When BaPd2As2 (C2/m) (at 3 GPa) is calculated with GGA-PBEsol (remark: doubtful), the near-Fermi-level density of states (DOS, window half-width ≈ 0.2 eV) is 0.479 states/eV per atom.
We ran HSE on Ti2Nb5 (C2/m, no. 12) and found that its near-Fermi-level density of states (DOS, window half-width ≈ 0.2 eV) is 1.103 states/eV per atom.
When PdNi2AuIn6 (Pm, no. 6) is calculated with SG4, the near-Fermi-level density of states (DOS, window half-width ≈ 0.2 eV) is 0.263 states/eV per atom.
When Pb2MnWO6 (lead manganese tungstate) (Fm-3m, no. 225) is calculated with GGA-PBEsol, the near-Fermi-level density of states (DOS, window half-width ≈ 0.2 eV) is 0.301 states/eV per atom, the spin polarization near the Fermi level is 20.56 % and the highest spin magnetic moment among all atomic sites is 4.000 μB.